Q: What does PBEsol give for Mn2Al5Ga in Pbam (remark: not the ground state)?
A: The bulk modulus B0 is 107 GPa.

Task: estimate the r²SCAN result for Sc2FeCo3 in R-3m (-1.6% biaxial strain in the (0001) plane) (remark: doubtful).
Answer: average volume per atom 13.6 Å³ per atom

Task: estimate the rev-vdW-DF2 result for Sn2S3Se in P3m1 (+1% biaxial strain in the (0001) plane).
Answer: average volume per atom 24.1 Å³ per atom

Task: estimate the r2SCAN+rVV10 result for Se7O6F30 in R-3.
Answer: electron effective mass m* 1.75 m₀